DFT results

DFT (r2SCAN) gives hexagonal La3Ir2CuIn3 (space group P-62m) a nearest neighbours (Cu–In) of 2.78 Å, a nearest neighbours (Ir–In) of 2.94 Å and a nearest neighbours (La–Ir) of 3.09 Å.
DFT (r2SCAN) gives rhombohedral Pd3PtAg3 (space group R-3) a nearest neighbours (Pd–Pt) of 2.76 Å and a nearest neighbours (Pd–Ag) of 2.77 Å.
DFT (r2SCAN) predicts that monoclinic La4InAl (space group C2/m) has a nearest neighbours (La–La) of 3.24 Å, a nearest neighbours (La–Al) of 3.33 Å and a nearest neighbours (La–In) of 3.42 Å.
r²SCAN+rVV10 predicts that tetragonal Ba2Pt4AgBi3 (space group P-4m2) has a nearest neighbours (Pt–Bi) of 2.72 Å, a nearest neighbours (Pt–Ag) of 2.75 Å and a nearest neighbours (Ba–Ag) of 3.59 Å.
DFT (r2SCAN) gives monoclinic Li2Hg2IrO6 (space group C2/m) a nearest neighbours (Ir–O) of 1.81 Å, a nearest neighbours (Hg–O) of 2.00 Å and a nearest neighbours (Li–O) of 2.04 Å.
DFT (r2SCAN) gives tetragonal BiMnPa2O8 (space group I-4) a nearest neighbours (Mn–O) of 1.93 Å, a nearest neighbours (Pa–O) of 2.14 Å and a nearest neighbours (Bi–O) of 2.26 Å.
DFT (r2SCAN) gives TiCrRuGa (space group F-43m) a nearest neighbours (Cr–Ga) of 2.64 Å, a nearest neighbours (Ru–Ga) of 2.64 Å and a nearest neighbours (Ti–Cr) of 2.64 Å.
DFT (r2SCAN) predicts that tetragonal Na7O2At3 (space group I4/mmm) has a nearest neighbours (Na–O) of 2.26 Å and a nearest neighbours (Na–At) of 3.34 Å.
DFT (r2SCAN) predicts that LaNi2Pt (space group R-3m) has a nearest neighbours (Ni–Pt) of 2.50 Å and a nearest neighbours (La–Ni) of 2.60 Å.
r²SCAN+U predicts that hexagonal K3CoO3 (space group P63/m) has a nearest neighbours (Co–O) of 1.77 Å and a nearest neighbours (K–O) of 2.68 Å.
r²SCAN+U gives monoclinic Tl2PuBr2Cl4 (space group C2/m) a nearest neighbours (Pu–Cl) of 2.60 Å, a nearest neighbours (Pu–Br) of 2.77 Å and a nearest neighbours (Tl–Cl) of 3.26 Å.
r²SCAN+U gives monoclinic CoGaTeO6 (space group C2/c) a nearest neighbours (Te–O) of 1.92 Å, a nearest neighbours (Ga–O) of 1.97 Å and a nearest neighbours (Co–O) of 2.03 Å.